First-principles data

At the r²SCAN+rVV10 level, InP6N11 in C2/m shows an enthalpy of formation of -0.55 eV atom⁻¹. According to r²SCAN+rVV10, Mg2Sn3Se8 in #198 has an enthalpy of formation of -0.72 eV atom⁻¹. At the r²SCAN+rVV10 level, Bi26MnThAsSe18S2 in #1 shows an enthalpy of formation of -0.38 eV atom⁻¹. At the r²SCAN+rVV10 level, cesium permanganate in #62 shows an enthalpy of formation of -1.64 eV atom⁻¹. According to DFT (PBEsol), RbSrLa(PO4)2 in P64 has an enthalpy of formation of -2.91 eV atom⁻¹. At the r²SCAN+rVV10 level, Ta6Ni30Cu6TlTe6 in Cmmm shows an enthalpy of formation of -0.22 eV atom⁻¹. According to vdW-DF-cx, ThTe3 in P21/m has an enthalpy of formation of -0.94 eV atom⁻¹. At the r2SCAN meta-GGA level, copper vanadium selenide in #31 shows an enthalpy of formation of -0.49 eV atom⁻¹.